Calculated properties

compound  space group  system  functional  remark  result
LiAu₃  Pm3̄m  r2SCAN structure  HSE06 + Boltzmann transport with a constant mean free path  not checked against measurements  transverse orbital magnetoresistance Δρ/ρ (averaged over three axes, with field times mean free path at 100 T nm) 2.8 %; transverse orbital magnetoresistance Δρ/ρ (averaged over three axes, with field times mean free path at 1000 T nm) 54 %; longitudinal orbital magnetoresistance Δρ/ρ (averaged over three axes, with field times mean free path at 100 T nm) 0.57 %; longitudinal orbital magnetoresistance Δρ/ρ (averaged over three axes, with field times mean free path at 1000 T nm) 13 %
the reaction cyclo[CH(SiI3)CHCHCHCH]* → cyclo[CH(SiI2)CHCHCHCH]* + I* on Si-terminated Mo3Si(110)  -  -  RPBE//rev-vdW-DF2  not checked against measurements  reaction energy (each species adsorbed separately) -0.56 eV
cleavage of hydrogen from surface-bound CH₃C(CH₂)N, with CH₂C(CH₂)N and H both staying adsorbed, on TaSi₂(101̄2) terminated by silicon  -  -  rev-vdW-DF2  not checked against measurements; the surface itself rearranges  reaction energy (each species adsorbed separately) 0.41 eV
O atom elimination from WO₂F upon gas-phase electron capture to leave the WOF⁻ anion  -  -  CCSD(T)//ωB97X-D3(BJ)  not checked against measurements; some of this molecule's thresholds have a large triples correction; a ground state's spin is unsure  thermochemical threshold energy at 0 K 5.29 eV
a-In–Ga–Zn–O with cation ratio In:Ga:Zn = 1:3:6  -  O atom (bonded to 1 Ga and 2 Zn; to 1 Ga and 3 Zn without the defect; 3.33 Å from the defect) at an O vacancy (charge +2; the missing O was bonded to 1 Ga and 3 Zn; nearest metals Zn at 2.0 Å, Zn at 2.5 Å, Zn at 2.7 Å, Ga at 2.8 Å and Ga at 3.1 Å)  HSE06 on r2SCAN geometries  such values missed their lab check; a learned potential made the glass; includes a lasting rearrangement of the glass  quadrupole coupling C_Q of ¹⁷O 4.72 MHz
an extra In atom in hydrogenated amorphous silicon carbide (SiC:H) with 42% H  -  Fermi level at mid-gap  r²SCAN  not checked against measurements; the glass is a bond-switching model; no lower charge was tried  most stable charge state 0.00 e
short-circuited Ru(0001)/Hf₀.₅Zr₀.₅O₂(111)/Ru(0001) capacitor with a polar Pca2_1 film  -  6 cation planes thick, ordered alloy, hcp Ru strained to fit the film, abrupt single-domain model, polarization counted from cubic fluorite  RPBE on r2SCAN+rVV10 geometries  the same calculation in HSE06 missed its lab check  electron barrier (interface that the polarization points away from) 1.62 eV; electron barrier (interface that the polarization points toward) 1.81 eV; hole barrier (interface that the polarization points away from) 2.51 eV; hole barrier (interface that the polarization points toward) 2.32 eV
pair of neutral Tc and Pd atoms in vacuum  -  lowest electronic state found, positive if the Pd end is positive  scalar-relativistic r2SCAN  -  dipole moment (0.3 Å apart) -0.22 D; dipole moment (0.35 Å apart) -1.98 D; dipole moment (0.4 Å apart) -1.21 D; dipole moment (0.45 Å apart) -1.33 D; dipole moment (0.5 Å apart) -2.21 D; dipole moment (0.6 Å apart) -2.07 D
H/Si(110) (H-capped everywhere but the reacting site)  -  band of the scissor of SiH2 bonded to Ge and Si (one mode per cell) at the reacting site after the step Si2H6(g) → Si2H5* + H* (at two bonded surface atoms (bare Ge and bare Ge)), 1.3 nm² cell  GGA-PBEsol  not checked against measurements; the product may have lower forms  infrared intensity (per cell, field normal to the surface) 6.2 km/mol
MoSn₂  P6₂22  r2SCAN structure  r2SCAN+SOC + Boltzmann transport with a constant mean free path  the same calculation in r2SCAN missed its lab check; so anisotropic that a polycrystal's value can lie far from the mean  ordinary weak-field Hall coefficient at 295 K (negative if electron-like) (field along a) 12.5 ×10⁻¹⁰ m³/C; ordinary weak-field Hall coefficient at 295 K (negative if electron-like) (field along c) -10.4 ×10⁻¹⁰ m³/C; ordinary weak-field Hall coefficient at 295 K (negative if electron-like) (averaged over directions) 4.88 ×10⁻¹⁰ m³/C
bare hexagonal La2O3(0001)  -  reaction La(HCOO)3* + 3 H* (on O) → La vacancy holding 3 H + La(HCOO)3(g) at a top La atom (originally bonded to 6 O), 1.20 nm² cell  RPBE//r2SCAN+rVV10  not checked against measurements  desorption energy of the etch product 1.56 eV
HZO  P2₁  Al(Hf), an ordered alloy  HSE  not checked against measurements  highest stable charge 1 e; lowest stable charge -1 e
carbon  Fd3̄m  N(C), charge +1, no free-carrier scattering, 1e20 defects/cm³  HSE06 (partly with r2SCAN force constants) + T-matrix and Boltzmann transport  the same calculation in r2SCAN missed its lab check on dopants that give free carriers  lattice thermal conductivity at 200 K 4870 W/(m K); lattice thermal conductivity at 400 K 1450 W/(m K); lattice thermal conductivity at 600 K 938 W/(m K)
TaBr₃/ε-TaN(101̄1) (N-terminated surface)  -  -  optB88-vdW//rev-vdW-DF2  the same calculation in rev-vdW-DF2 missed its lab check on binding energies  harmonic free energy of adsorption at 10 Pa (200 °C) -4.46 eV; harmonic free energy of adsorption at 10 Pa (300 °C) -4.15 eV; harmonic free energy of adsorption at 10 Pa (400 °C) -3.84 eV
MoOCl₃/HCOOH thermal ALD process for Mo on Mo(110)  -  doses: 10 Pa for 2 s then 100 Pa for 10 s, with 5 s purges  a mean-field microkinetic model on r2SCAN+rVV10//rev-vdW-DF2 (worse than guessing on published processes)  this model missed its lab check; saturation is unsure, as dense layers rebuild the surface; no growth of Mo, with solid C favoured; that may be false, as this functional puts deposition too far uphill  net Mo growth per cycle (200 °C) 0.00 atoms/nm²
H-terminated Si₀.₅Ge₀.₅(100)-(2×1) (one H per dimer atom)  -  band of the rock of CH3 bonded to Si (the highest in wavenumber of 3 such; 3 modes per cell) at the reacting site after the step Si-H* + SiMe3(NMe2) → Si-SiMe3* + HNMe2, 1.2 nm² cell  r2SCAN+rVV10  not checked against measurements; this method's intensities are noisy on Si and Ge, and weak ones by twofold or more; one random arrangement of the alloy; the product may have lower forms  infrared intensity (per cell, field normal to the surface) 78 km/mol
pair of neutral Ni and Sb atoms in vacuum  -  lowest electronic state found, spin-unrestricted  scalar-relativistic r2SCAN  -  expectation value of S² (0.7 Å apart) 0.76; expectation value of S² (0.8 Å apart) 0.76; expectation value of S² (0.9 Å apart) 0.76; expectation value of S² (1 Å apart) 0.76; expectation value of S² (1.1 Å apart) 0.76; expectation value of S² (1.2 Å apart) 3.76
rutile germanium dioxide  -  C(O), neutral, 1e20 defects/cm³  r2SCAN + T-matrix and Boltzmann transport  this method missed its lab check; the change in the bonds probably reaches beyond the atoms calculated  mean phonon-defect scattering rate from the force-constant change alone (1.5 THz) 0.29 ns⁻¹; mean phonon-defect scattering rate from the force-constant change alone (2 THz) 0.96 ns⁻¹; mean phonon-defect scattering rate from the force-constant change alone (3 THz) 6.8 ns⁻¹; mean phonon-defect scattering rate from the force-constant change alone (4 THz) 42 ns⁻¹; mean phonon-defect scattering rate from the force-constant change alone (6 THz) 49 ns⁻¹; mean phonon-defect scattering rate from the force-constant change alone (8 THz) 30 ns⁻¹
regular O site near the interface between amorphous In₃GaZn₂O₈ and amorphous HfO₂ on top of it  -  2.0 Å into the amorphous HfO2 from interface 1, total charge +1, reaction: O-H → H on another O, sought towards the channel's middle  HISS + transition-state theory with a kT/h prefactor  one path at one site in one model; a higher saddle may be missing; more than one step, with one saddle converged; the end differs between HSE06 and r2SCAN; not checked against measurements  log10 of the zero-point-corrected reverse rate per second (at 125 °C) 3.7; log10 of the zero-point-corrected reverse rate per second (at 400 °C) 7.7
4H-silicon carbide  -  Cᵢ, 4H polytype, charge +2, Cs symmetry, local vibrational mode: the 2nd highest of 2, an asymmetric Si-C-Si stretch, in a phonon gap  RPBE at r2SCAN's lattice  its lab check passed, but had no case like this  harmonic wavenumber 701 cm-1
aqueous conversion of [VOF2(OH)(H2O)2] (distorted octahedral, singlet) to [VOF2(OH)] (tetrahedral, singlet)  -  balanced by liquid water  ωB97M-V/SMD//B3LYP-D4 with no outer waters  not checked against measurements  standard Gibbs energy change at 25 °C -2.9 kJ/mol
layered hexagonal (held flat) AlN with Gd on 8.33% of the cation sites  -  clamped to the wurtzite phase's (0001) plane at 0% biaxial strain, one quasi-random Al44Gd4N48 cell  r2SCAN+rVV10  not checked against measurements  energy relative to the wurtzite film 424.8 meV per formula unit
a 4-atom Ru cluster on monolayer WS2  -  lowest form found, unreacted with the surface  rev-vdW-DF2  the same calculation in r2SCAN+rVV10 missed its lab check; rests on an intact structure that is metastable against reacting with the surface  energy to split into adsorbed clusters of 2 and 2 atoms 3.24 eV
polar o-HfO₂ with 18.8% of the cations replaced by Sn  -  stress-free, one quasi-random Hf26Sn6O64 cell, uniform polarization reversal through the tetragonal structure  r²SCAN  not checked against measurements; the tetragonal structure is distorted  switching barrier 66.3 meV per formula unit; energy of the reversed state relative to the start, with the dopants left in place 1.3 meV per formula unit; spontaneous polarization (half the charge switched along c) 42.6 μC/cm²
fifth intermediate in the aqueous cleavage of the Si-N bond of Si(OSiH3)(NH2)2-NHSiH3 (a cluster model of silicon oxynitride) by HF with H3O⁺  -  3 further explicit waters, etchant at 1 mol/L, its parts already together, associative path; at this point: adduct  ωB97M-V/SMD//B3LYP-D4  -  Si-N Wiberg bond order (bond to the leaving group) 0.47; intrinsic atomic orbital charge on the central Si 1.81 e; intrinsic atomic orbital charge on the leaving N -0.94 e; Si-F Wiberg bond order (new bond) 0.51
amorphous InGaZnO4 (cooled at 270 K/ps)  -  In atom (bonded to 5 O at 2.03 to 2.20 Å) (the higher in coupling of 2 such), defect-free, quenched sample 3  HSE06 on r2SCAN geometries  such values missed their lab check, which had only other elements; a learned potential made the glass  quadrupole coupling C_Q of ¹¹⁵In 233 MHz
amorphous Si-O-C network in which 9% of the atoms are C and none are H (model stoichiometry Si₄₂C₁₀O₆₄)  -  reaction Si-O + NH3 → Si-NH2 + H-O of one molecule with one Si-O bond, at one 1.66 Å bond picked as typical, with the attacked Si bonded to 3 O and 1 C, and the leaving O to 2 Si at an angle of 129° to the bond  r2SCAN on r2SCAN+rVV10 geometries  barely checked against measurements; the glass is a bond-switching model; probably about 0.2 eV too low, to judge by coupled cluster on molecules  transition-state energy (relative to the free gas and the empty glass) 1.63 eV
a-InGaZnO (In:Ga:Zn = 2:1:3) with one O atom replaced by N  -  at an O site originally bonded to Zn at 1.89 Å, In at 2.05 Å, In at 2.12 Å  HSE06 (relaxed in HSE06)  a learned potential made the glass; not checked against measurements, and a related check on crystals missed; one site in one model  effective correlation energy U 0.44 eV
amorphous In-Ga-Zn oxide (In:Ga:Zn = 1:3:2)  -  metal with a share of the trapped electrons at an O vacancy holding one H (charge -1; with two electrons trapped on metals)  r2SCAN ΔSCF  not checked against measurements; a learned potential made the glass; some sites may ionize in a larger cell; some sites aren't minima in HSE06; some sites include a lasting rearrangement of the glass; most sites are probably less stable than at charge +1  scatter (1σ) of the core-level Ga 2p binding-energy shift (over 14 sites where that is Ga) 0.32 eV
α-cristobalite SiO2(101) with 4.9 single silanols per nm²  -  C atom (in C16H36MgN4; bonded to 2 N and C; one of 2 alike) of reacted bis(N,N'-diisopropylacetamidinato)magnesium (turned into C16H36MgN4 (with H2 from the slab, on O)), coverage 0.61 per nm²  HSE06 ΔSCF on r2SCAN+rVV10 geometries  its lab check passed, but had no case like this; other products may be lower  core-level C 1s binding energy (from the vacuum level of the adsorbate-free surface, calibrated to one measured line) 293.31 eV
copper  Fm3̄m  Mo on Cu's site at the top of the slip by 1/2[1-10] on (110)  r²SCAN  -  Bader charge of Mo (on the site nearest the fault plane) 0.60 e; distance from Mo to its nearest atom (on the site nearest the fault plane) 2.413 Å; Bader charge of Mo (far from the fault) 0.56 e; distance from Mo to its nearest atom (far from the fault) 2.564 Å; relaxation volume (far from the fault) 5.5 Å³
ligand-exchange equilibrium [TaF₃(OH)₂(H₂O)] + HF ⇌ [TaF₄(OH)(H₂O)] + H₂O in water  -  -  r2SCAN-D4/SMD//B3LYP-D4 with no outer waters  not checked against measurements, and ωB97M-V/SMD's mean absolute error on binding constants is 8.1 log units  log10 of the equilibrium constant at 25 °C 8.9